First-principles data

When Fm-3m TaC(100) on Im-3m Ta(110) is calculated with r2SCAN+rVV10, the work of separation (WoS) is 4.34 J m-2, the shortest nearest-neighbour distance across the interface is 2.15 Å and the contact potential V_c is -1.21 eV.
When an orthorhombic V2B3(010)/α2-Ti3Al(10-10) stack is calculated with r2SCAN+rVV10, the work of separation (WoS) is 4.90 J m-2, the shortest nearest-neighbour distance across the interface is 2.34 Å and the contact potential V_c is -0.04 eV.
When a cubic GaAs(100)/rhombohedral CaCN2(01-12) stack is calculated with r2SCAN+rVV10, the work of separation (WoS) is 0.70 J m-2, the shortest nearest-neighbour distance across the interface is 2.11 Å and the interface dipole barrier is 1.49 eV.
When F-43m BN(100) on R-3m MgCN2(01-12) is calculated with r2SCAN+rVV10, the work of separation (WoS) is 0.71 J m-2, the shortest nearest-neighbour distance across the interface is 1.57 Å and the interface dipole barrier is 0.57 eV.